[BEEF-vdW] HfTa₅Ag₂ (P4̄m2, tetragonal) (remark: doubtful: it includes the strain energy of another functional's geometry): excess enthalpy over a mechanical mixture of Pm3̄n Ta₃Ag and Pm3̄n Hf₃Ag = -5.962 meV per atom
[PET-OMAD-S (machine-learned potential)] TaAu₅ (Amm2, orthorhombic): lowest zone-centre optic mode frequency (negative when imaginary) = 37.98 cm^-1
[DFT-PBEsol] (1 0 0)-oriented Y₃Co surface (Pnma, orthorhombic), slab thickness = 6.9 Å: N(E) within ~0.2 eV of EF = 0.960 states/eV per atom
[OFR2] Ge₄SSe₂Te (Pm, monoclinic) (remark: doubtful: it includes the strain energy of another functional's geometry): enthalpy of formation = -0.16 eV/atom
[PET-OMat-S (machine-learned potential)] HfV3Bi2 (Cmcm): GH = 37.45 GPa, Hill Young's modulus EH = 96.26 GPa, largest normal-mode wavenumber at the simulation cell's Brillouin-zone center = 282.4 cm^-1, ν (Hill average) = 0.285, longitudinal sound velocity vl (polycrystalline) = 3.524 km s⁻¹, shear sound speed (polycrystalline) = 1.933 km s⁻¹
[DFT-PBEsol] (1 0 1)-oriented Zn₂SiO₄ surface (I4̄2m, tetragonal), slab thickness = 8.1 Å: calculated min. direct gap = 3.011 eV; vs measured: bulk Zn2SiO4 (willemite, R-3): band gap = 5.4 eV
[EAM (force field)] ordered Zr₀.₂Ti₀.₈ (I4/m, tetragonal): C44 = 54.95 GPa, ν (Hill average) = 0.357, longitudinal sound velocity vl (polycrystalline) = 5.295 km s⁻¹, shear sound speed (polycrystalline) = 2.499 km s⁻¹, θD from elastic constants = 314.9 K
[DFT (LDA)] MnFeAs (F4̄3m, cubic) (remark: doubtful): N(E) within ~0.4 eV of EF = 0.772 states/eV per atom, spin polarization ratio near the Fermi energy = 91.94 %, largest on-site spin moment = 3.242 μ_B; vs measured: MnFeAs (tetragonal, P4/nmm): ordered moment = 3.6 μB (for Mn, 290 K)